We ran r2SCAN+rVV10 on an unsupported 5-cation-layer ZrO2 (010) slab cleaved from the antipolar Pbca phase (indexed on a 10.1 × 5.3 × 5.1 Å cell, bare) (remark: not checked against measurements) and found that its interlayer spacing between cation layers 1 and 2 (numbered from the surface, averaged over both faces) is 2.522 Å and its interlayer spacing between cation layers 2 and 3 (numbered from the surface, averaged over both faces) is 2.649 Å.